Simulation summary

tetragonal Bi2 Hg1 Sn2 in P4/mbm, (100) surface, d_slab = 12.9 Å | HSEsol+SOC (remark: doubtful) | WF 4.09 eV
Ag1 In5 La6, thin film exposing the (010) face, slab thickness ca. 8 Å, Miller indices {110} in the underlying cubic lattice, Ga substitution at the outermost In positions | WC | WF 2.82 eV
monoclinic Au3 Pd2 Sn2 in C2/m, (100) surface, d_slab = 9.2 Å | r2SCAN | WF 4.58 eV
cubic Cu1 Ga1 Ir1 V1 in F-43m, (110) surface, d_slab = 6.3 Å | PBEsol | WF 4.79 eV
orthorhombic As1 Ir1 Zr1 in Imm2, (100) surface, d_slab = 8.3 Å | r2SCAN | WF 4.32 eV
Ba1 F6 Ni1, thin film exposing the (11-20) face, about 11 Å thick, with bromine in place of the outermost fluorine | PBEsol | WF 4.80 eV
Fe1 Si1, thin film exposing the (110) face, about 14 Å thick, with manganese in place of the outermost iron | PBEsol | WF 4.85 eV
La3CSb in P63/mmc, (10-10) surface, 6.0 Å film | r2SCAN | WF 2.86 eV
tetragonal Ag1 Al3 in P4/nmm, (100) surface, d_slab = 5.7 Å | LDA | WF 4.31 eV
rhombohedral Ba1 Ge2 Pd1 in R-3m, (10-10) surface, d_slab = 12.4 Å | HSE12s | WF 3.45 eV
Ti4GaC2S in P-6m2, (11-20) surface, 4.7 Å film | r2SCAN+D3(BJ)-ATM | WF 3.80 eV
orthorhombic B4 Nb2 Sc1 in Immm, (010) surface, d_slab = 6.7 Å | PBEsol | WF 4.23 eV